Formula & Space group & System & Functional & Remark & Photoluminescence linewidth at 300 K for recombination of a conduction-band electron with the defect in charge state 0 [eV] \\
\hline
ordered Hf$_{0.5}$Zr$_{0.5}$O$_2$ & Cmmm & hafnium-site gallium & DD-RSH-CAM & this method missed its lab check on levels & 0.79 \\